DFT results

Formula & Space group & System & Method & Remark & Nearest-neighbour distance dNN of Ce (neighbour: N), charge +2 [Å] & Displacement of Ce from the lattice site in charge state +2 [Å] \\
\hline
ordered In0.125Al0.875N & Cm & Ce_{In} defect, chemically ordered alloy & DD-RSH-CAM & this charge state isn't settled & 2.09 & 0.13 \\